DFT results

Q: What does r2SCAN+rVV10 give for thallium hexafluorosilicate (space group P6₃mc)?
A: The calculated band gap is 5.27 eV.

Q: What does r²SCAN give for Co₃Mn₂VGe₃ (space group Ima2)?
A: The volume is 13.0 Å³ per atom.

In the lab, P (R-3m) shows a bulk modulus of 46 GPa (rhombohedral, powder, high-pressure phase, extrapolated to zero pressure, diamond anvil XRD).
Q: What does r2SCAN+rVV10 give for A7 P (space group R-3m)?
A: The bulk modulus is 68 GPa.

Q: What does r²SCAN give for AlGaCo (space group Pnma)?
A: The formation energy is -0.26 eV per atom.